Simulation summary

When a vacancy of Al next to interstitial H in rhombohedral LaAlO3 in R-3c is calculated with HSE06 (remark: a level of v_Al–H_i may be missing), the metastable transition level above valence band (-1/-2) is 0.86 eV and the metastable transition level below conduction band (-1/-2) is 4.60 eV.